Calculated properties

[DFT (r2SCAN)] InCdMg5NaO8 (No. 71), carriers: electrons, per-atom: 0.05: superconducting temperature with 0.05 electrons per atom in r2SCAN = 15.4 K, superconducting temperature by anisotropic theory with 0.05 electrons per atom in r2SCAN = 15.8 K, electron-phonon coupling λ with 0.05 electrons per atom in r2SCAN = 0.98, logarithmic mean energy of the phonons that couple with 0.05 electrons per atom in r2SCAN = 19.9 meV
[DFT (r2SCAN)] GeO2 (No. 217), carriers: electrons, per-atom: 0.05: superconducting temperature with 0.05 electrons per atom in r2SCAN = 0.0 K, superconducting temperature by anisotropic theory with 0.05 electrons per atom in r2SCAN = 0.0 K, electron-phonon coupling λ with 0.05 electrons per atom in r2SCAN = 0.26, logarithmic mean energy of the phonons that couple with 0.05 electrons per atom in r2SCAN = 36.3 meV
[DFT (r2SCAN)] HgCa2As2 (No. 36), carriers: electrons, per-atom: 0.05: superconducting temperature with 0.05 electrons per atom in r2SCAN = 3.6 K, superconducting temperature by anisotropic theory with 0.05 electrons per atom in r2SCAN = 3.9 K, electron-phonon coupling λ with 0.05 electrons per atom in r2SCAN = 0.82, logarithmic mean energy of the phonons that couple with 0.05 electrons per atom in r2SCAN = 6.8 meV
[DFT (r2SCAN)] ReAlSi (P4/nmm), carriers: electrons, per-atom: 0.05: superconducting temperature with 0.05 electrons per atom in r2SCAN = 0.2 K, superconducting temperature by anisotropic theory with 0.05 electrons per atom in r2SCAN = 0.2 K, electron-phonon coupling λ with 0.05 electrons per atom in r2SCAN = 0.32, logarithmic mean energy of the phonons that couple with 0.05 electrons per atom in r2SCAN = 21.4 meV
[DFT (r2SCAN)] Mg6TlNaS8 (No. 225), carriers: electrons, per-atom: 0.05: superconducting temperature with 0.05 electrons per atom in r2SCAN = 4.5 K, superconducting temperature by anisotropic theory with 0.05 electrons per atom in r2SCAN = 4.5 K, electron-phonon coupling λ with 0.05 electrons per atom in r2SCAN = 0.61, logarithmic mean energy of the phonons that couple with 0.05 electrons per atom in r2SCAN = 16.5 meV
[DFT (r2SCAN)] ordered GaSe0.5S0.5 (No. 186), carriers: electrons, per-atom: 0.05: superconducting temperature with 0.05 electrons per atom in r2SCAN = 4.7 K, superconducting temperature by anisotropic theory with 0.05 electrons per atom in r2SCAN = 4.7 K, electron-phonon coupling λ with 0.05 electrons per atom in r2SCAN = 0.69, logarithmic mean energy of the phonons that couple with 0.05 electrons per atom in r2SCAN = 13.2 meV
[DFT (r2SCAN)] SiAs (No. 160), carriers: electrons, per-atom: 0.05: superconducting temperature with 0.05 electrons per atom in r2SCAN = 1.9 K, superconducting temperature by anisotropic theory with 0.05 electrons per atom in r2SCAN = 2.0 K, electron-phonon coupling λ with 0.05 electrons per atom in r2SCAN = 0.48, logarithmic mean energy of the phonons that couple with 0.05 electrons per atom in r2SCAN = 20.0 meV
[DFT (r2SCAN)] InMg6NaO8 (No. 225), carriers: electrons, per-atom: 0.05: superconducting temperature with 0.05 electrons per atom in r2SCAN = 8.4 K, superconducting temperature by anisotropic theory with 0.05 electrons per atom in r2SCAN = 8.6 K, electron-phonon coupling λ with 0.05 electrons per atom in r2SCAN = 0.62, logarithmic mean energy of the phonons that couple with 0.05 electrons per atom in r2SCAN = 30.4 meV
[DFT (r2SCAN)] CaTaNbO4 (Pmc21), carriers: electrons, per-atom: 0.05: superconducting temperature with 0.05 electrons per atom in r2SCAN = 3.5 K, superconducting temperature by anisotropic theory with 0.05 electrons per atom in r2SCAN = 3.5 K, electron-phonon coupling λ with 0.05 electrons per atom in r2SCAN = 0.58, logarithmic mean energy of the phonons that couple with 0.05 electrons per atom in r2SCAN = 17.8 meV
[DFT (r2SCAN)] TaHgHS2 (No. 160), carriers: electrons, per-atom: 0.05: superconducting temperature with 0.05 electrons per atom in r2SCAN = 19.9 K, superconducting temperature by anisotropic theory with 0.05 electrons per atom in r2SCAN = 22.8 K, electron-phonon coupling λ with 0.05 electrons per atom in r2SCAN = 1.79, logarithmic mean energy of the phonons that couple with 0.05 electrons per atom in r2SCAN = 11.8 meV
[DFT (r2SCAN)] SbSiTe3 (No. 162), carriers: electrons, per-atom: 0.05: superconducting temperature with 0.05 electrons per atom in r2SCAN = 2.9 K, superconducting temperature by anisotropic theory with 0.05 electrons per atom in r2SCAN = 3.0 K, electron-phonon coupling λ with 0.05 electrons per atom in r2SCAN = 0.69, logarithmic mean energy of the phonons that couple with 0.05 electrons per atom in r2SCAN = 7.7 meV
[DFT (r2SCAN)] GaS (No. 166), carriers: electrons, per-atom: 0.05: superconducting temperature with 0.05 electrons per atom in r2SCAN = 3.6 K, superconducting temperature by anisotropic theory with 0.05 electrons per atom in r2SCAN = 3.6 K, electron-phonon coupling λ with 0.05 electrons per atom in r2SCAN = 0.65, logarithmic mean energy of the phonons that couple with 0.05 electrons per atom in r2SCAN = 12.4 meV